DFT results

formula, symmetry, system, theory, remark, result
VS2N3Br2, "P-1, No. 2", "neutral vacant Br site (Va_{Br}) (1-fold site), 32-atom simulation cell, with respect to the elemental phases", r²SCAN+D3(BJ)-ATM, -, energy of formation 1.41 eV
Pb4CdS5, I4, "(110) surface, 19.4 Å film", HSE06, -, calculated bandgap 1.81 eV
Y4ScS4, "I4/m, No. 87", "Sc-site In (In_{Sc}), 1 out of 4", r2SCAN, -, a-axis lattice constant 8.595 Å; unit cell dimension c 5.479 Å; average bond length at the dopant site (4 nearest neighbors) 2.884 Å; per-atom volume change ΔV/V0 1.714 %
ordered Hf0.75Ti0.25O2, "Pm, No. 6", "O-site P (P_{O}) (site 4 of 8), 1 out of 32", HISS, doubtful: the cell isn't fully relaxed, calculated widest DOS gap near the Fermi level EF 1.267 eV; calculated E_gap (HOMO-LUMO) 1.267 eV; total magnetic moment per cell 1 μ_B; highest spin magnetic moment among all atomic sites 0.370 μ_B
NaBaAgSnSe4, I-4, "(100) surface, 11.1 Å film", PBEsol+D3(BJ)+SOC, -, calculated lowest direct bandgap 1.294 eV
wurtz-stannite MgCu2SiS4, -, "Si-site Mo (Mo_{Si}), 1 out of 4", vdW-DF-cx, doubtful: it includes the strain energy of another functional's geometry, substitutional energy 1.73 eV
ordered ZnSn0.5Si0.5N2, "I-4, No. 82", "Sn-site Bi (Bi_{Sn}), 1 out of 5", r²SCANh, -, calculated widest DOS gap near the Fermi level EF 0.985 eV; calculated E_gap (HOMO-LUMO) 0.681 eV; total magnetic moment per cell 1 μ_B; highest spin magnetic moment among all atomic sites 0.182 μ_B
ordered In0.25Al0.75P0.75As0.25, "R3m, No. 160", "neutral In-on-P antisite defect (In_{P}) (next to 1 Al and 3 In), 32-atom supercell", r2SCAN, doubtful, total magnetic moment per cell 0.222 μ_B; highest spin magnetic moment among all atomic sites 0.025 μ_B